reaction CrOCl3(g) + e⁻ → CrOCl2⁻(g) + Cl(g); B2GP-PLYP-D3(BJ)//ωB97X-D3(BJ) (remark: not checked against measurements; spin-contaminated); Eth (thermochemical, 0 K) -1.00 eV